{"formula": "orthorhombic GeHg2O4", "sg": "Fddd", "case": "lanthanum at the mercury position", "xc": "HSE06", "E(0/+) - E_VBM [eV]": 2.24, "donor ionization energy (0/+) [eV]": 0.04}
{"formula": "rhombohedral sodium metathioborate", "sg": "R-3c", "case": "fluorine at the sulfur position, site 18e at 0.24 0 0.25", "xc": "r2SCAN with HSE06 band edges", "E(0/+) - E_VBM [eV]": 2.52, "donor ionization energy (0/+) [eV]": 0.98}
{"formula": "C19H20O", "sg": "Cmc21", "case": "O vacancy", "xc": "r2SCAN+rVV10 with HSE06 band edges", "E(0/+) - E_VBM [eV]": 1.32, "donor ionization energy (0/+) [eV]": 3.06, "acceptor ionization energy (-/0) [eV]": 3.61, "E_CBM - E(-/0) [eV]": 0.77}
{"formula": "Na4MgTeO6", "sg": "C2", "case": "N on O's site, site 4c at 0.2 0.65 0.71", "xc": "DD-RSH-CAM", "E(0/+) - E_VBM [eV]": 3.03, "donor ionization energy (0/+) [eV]": 3.95, "acceptor ionization energy (-/0) [eV]": 4.88, "E_CBM - E(-/0) [eV]": 2.10}